According to r²SCAN, Ga4Zn3CuBa2 [P-4m2] has an electrons per atom (filled shells, Ba 5p) of 6.0, a band centre from the Fermi level (filled shells, Ba 5p) of -13.30 eV, an electrons per atom (filled shells, Cu 3d) of 9.7, a band centre from the Fermi level (filled shells, Cu 3d) of -2.95 eV, an electrons per atom (filled shells, Zn 3d) of 10 and a band centre from the Fermi level (filled shells, Zn 3d) of -7.34 eV.
According to r2SCAN+rVV10, PdLa2Se3 [Pnma] has an electrons per atom (filled shells, La 5d) of 1.8, an electrons per atom (filled shells, La 4f) of 0.2, a band centre from the valence band top (filled shells, La 4f) of -1.75 eV, an electrons per atom (filled shells, Pd 4d) of 9.3, a band centre from the valence band top (filled shells, Pd 4d) of -2.26 eV and an electrons per atom (filled shells, Se 4p) of 4.5.
According to r2SCAN+rVV10, SnCu2Te2 [C2/c] has an electrons per atom (filled shells, Cu 3d) of 9.8, a band centre from the valence band top (filled shells, Cu 3d) of -3.14 eV, an electrons per atom (filled shells, Sn 5s) of 1.9, a band centre from the valence band top (filled shells, Sn 5s) of -6.64 eV, an electrons per atom (filled shells, Sn 5p) of 2.1 and an electrons per atom (filled shells, Te 5s) of 1.8.
At the r2SCAN+U level, NiSrF6 [R-3] shows an electrons per atom (filled shells, Ni 3d) of 7.7, a band centre from the valence band top (filled shells, Ni 3d) of -3.41 eV, an electrons per atom (filled shells, F 2p) of 5.6 and a band centre from the valence band top (filled shells, F 2p) of -1.53 eV.
According to r²SCAN, Rh2Sr2Sb [C2/c] has an electrons per atom (filled shells, Rh 4d) of 8.8, a band centre from the Fermi level (filled shells, Rh 4d) of -1.92 eV, an electrons per atom (filled shells, Sb 5s) of 1.7, a band centre from the Fermi level (filled shells, Sb 5s) of -9.99 eV, an electrons per atom (filled shells, Sb 5p) of 3.8 and a band centre from the Fermi level (filled shells, Sb 5p) of -3.54 eV.
At the r²SCAN level, Y6Fe2In [Immm] shows an electrons per atom (filled shells, Y 4d) of 2.1, a band centre from the Fermi level (filled shells, Y 4d) of -1.34 eV, an electrons per atom (filled shells, Fe 3d) of 6.8, a band centre from the Fermi level (filled shells, Fe 3d) of -2.27 eV, an electrons per atom (filled shells, In 5s) of 1.2 and a band centre from the Fermi level (filled shells, In 5s) of -5.65 eV.
According to r²SCAN, In2Zn2Ag [P4/mbm] has an electrons per atom (filled shells, Ag 4d) of 9.8, a band centre from the Fermi level (filled shells, Ag 4d) of -5.08 eV, an electrons per atom (filled shells, Zn 3d) of 10, a band centre from the Fermi level (filled shells, Zn 3d) of -7.77 eV, an electrons per atom (filled shells, In 5s) of 1.5 and a band centre from the Fermi level (filled shells, In 5s) of -5.01 eV.
According to r2SCAN+U+rVV10, CrBaRbCl6 [P-31c] has an electrons per atom (filled shells, Cl 3p) of 5.6 and a band centre from the valence band top (filled shells, Cl 3p) of -1.36 eV.
According to r2SCAN+rVV10, La8GeBi3Te4 [R-3m] has an electrons per atom (filled shells, La 5d) of 2.0, an electrons per atom (filled shells, La 4f) of 0.2, a band centre from the Fermi level (filled shells, La 4f) of -1.92 eV, an electrons per atom (filled shells, Ge 4s) of 1.4, a band centre from the Fermi level (filled shells, Ge 4s) of -7.73 eV and an electrons per atom (filled shells, Ge 4p) of 3.1.
According to r2SCAN+rVV10, Hg3SiO2F6 [P-3m1] has an electrons per atom (filled shells, F 2p) of 5.7 and a band centre from the valence band top (filled shells, F 2p) of -2.86 eV.
According to r²SCAN, GaPt2SrSi [P4/nmm] has an electrons per atom (filled shells, Si 3p) of 2.9 and a band centre from the Fermi level (filled shells, Si 3p) of -3.83 eV.
According to r²SCAN, Ga8Zn2Cu [C2/m] has an electrons per atom (filled shells, Cu 3d) of 9.7, a band centre from the Fermi level (filled shells, Cu 3d) of -3.87 eV, an electrons per atom (filled shells, Zn 3d) of 9.9, a band centre from the Fermi level (filled shells, Zn 3d) of -7.98 eV, an electrons per atom (filled shells, Ga 4s) of 1.2 and a band centre from the Fermi level (filled shells, Ga 4s) of -6.08 eV.
At the r²SCAN level, Cu4TiSc3 [P4/mmm] shows an electrons per atom (filled shells, Sc 3d) of 2.0, a band centre from the Fermi level (filled shells, Sc 3d) of -1.91 eV, an electrons per atom (filled shells, Ti 3d) of 3.0, a band centre from the Fermi level (filled shells, Ti 3d) of -1.58 eV, an electrons per atom (filled shells, Cu 3d) of 9.7 and a band centre from the Fermi level (filled shells, Cu 3d) of -3.39 eV.
According to r²SCAN, Ru2RaXe5F22 [Fmmm] has an electrons per atom (filled shells, Ru 4d) of 5.2, a band centre from the valence band top (filled shells, Ru 4d) of -4.21 eV, an electrons per atom (filled shells, Xe 5p) of 4.6, a band centre from the valence band top (filled shells, Xe 5p) of -2.55 eV, an electrons per atom (filled shells, F 2p) of 5.5 and a band centre from the valence band top (filled shells, F 2p) of -2.86 eV.
According to r2SCAN+U, perovskite MnErO3 has an electrons per atom (filled shells, Er 5d) of 1.2, a band centre from the valence band top (filled shells, Er 5d) of -4.49 eV, an electrons per atom (filled shells, Mn 3d) of 4.9, a band centre from the valence band top (filled shells, Mn 3d) of -4.29 eV, an electrons per atom (filled shells, O 2p) of 5.0 and a band centre from the valence band top (filled shells, O 2p) of -3.93 eV.
At the r2SCAN+rVV10 level, InTl2Cl3 [Cmcm] shows an electrons per atom (filled shells, Tl 6s) of 1.9, a band centre from the valence band top (filled shells, Tl 6s) of -3.75 eV, an electrons per atom (filled shells, Tl 6p) of 0.8, an electrons per atom (filled shells, In 5s) of 1.8, a band centre from the valence band top (filled shells, In 5s) of -2.16 eV and an electrons per atom (filled shells, In 5p) of 0.9.
According to r²SCAN, Zr2NiSrN4 [Cmcm] has an electrons per atom (filled shells, Ni 3d) of 8.4, a band centre from the Fermi level (filled shells, Ni 3d) of -3.01 eV, an electrons per atom (filled shells, Zr 4d) of 2.2, a band centre from the Fermi level (filled shells, Zr 4d) of -3.84 eV, an electrons per atom (filled shells, N 2p) of 4.3 and a band centre from the Fermi level (filled shells, N 2p) of -3.60 eV.
At the r²SCAN level, Al2Zn3Y3 [Cmcm] shows an electrons per atom (filled shells, Y 4d) of 2.3, a band centre from the Fermi level (filled shells, Y 4d) of -1.73 eV, an electrons per atom (filled shells, Zn 3d) of 9.9, a band centre from the Fermi level (filled shells, Zn 3d) of -7.29 eV, an electrons per atom (filled shells, Al 3p) of 2.9 and a band centre from the Fermi level (filled shells, Al 3p) of -2.30 eV.
According to r²SCAN, CuCo3 [R-3m] has an electrons per atom (filled shells, Co 3d) of 7.8, a band centre from the Fermi level (filled shells, Co 3d) of -2.81 eV, an electrons per atom (filled shells, Cu 3d) of 9.8 and a band centre from the Fermi level (filled shells, Cu 3d) of -3.17 eV.
According to r²SCAN, PtNiCr [Imm2] has an electrons per atom (filled shells, Cr 3d) of 5.0, a band centre from the Fermi level (filled shells, Cr 3d) of -2.18 eV, an electrons per atom (filled shells, Ni 3d) of 8.8, a band centre from the Fermi level (filled shells, Ni 3d) of -1.68 eV, an electrons per atom (filled shells, Pt 5d) of 8.9 and a band centre from the Fermi level (filled shells, Pt 5d) of -4.01 eV.
According to r²SCAN, Zn3Pd2Ir [P4/mmm] has an electrons per atom (filled shells, Ir 5d) of 8.5, a band centre from the Fermi level (filled shells, Ir 5d) of -2.39 eV, an electrons per atom (filled shells, Pd 4d) of 9.6, a band centre from the Fermi level (filled shells, Pd 4d) of -3.30 eV, an electrons per atom (filled shells, Zn 3d) of 10 and a band centre from the Fermi level (filled shells, Zn 3d) of -7.27 eV.
According to r²SCAN, Ga5La3 [Cmcm] has an electrons per atom (filled shells, La 5d) of 2.1, a band centre from the Fermi level (filled shells, La 5d) of -1.78 eV, an electrons per atom (filled shells, La 4f) of 0.1, a band centre from the Fermi level (filled shells, La 4f) of -1.23 eV, an electrons per atom (filled shells, Ga 4s) of 1.1 and a band centre from the Fermi level (filled shells, Ga 4s) of -5.74 eV.
At the r2SCAN+U level, K3CrO6H6 [R-3c] shows an electrons per atom (filled shells, K 3p) of 6.0, a band centre from the valence band top (filled shells, K 3p) of -12.36 eV, an electrons per atom (filled shells, Cr 3d) of 4.0, a band centre from the valence band top (filled shells, Cr 3d) of -1.62 eV, an electrons per atom (filled shells, O 2p) of 5.1 and a band centre from the valence band top (filled shells, O 2p) of -3.09 eV.
According to r²SCAN, AlAuHo [Pnma] has an electrons per atom (filled shells, Ho 5d) of 2.1, a band centre from the Fermi level (filled shells, Ho 5d) of -2.57 eV, an electrons per atom (filled shells, Au 5d) of 9.5, a band centre from the Fermi level (filled shells, Au 5d) of -5.51 eV, an electrons per atom (filled shells, Al 3p) of 2.5 and a band centre from the Fermi level (filled shells, Al 3p) of -2.78 eV.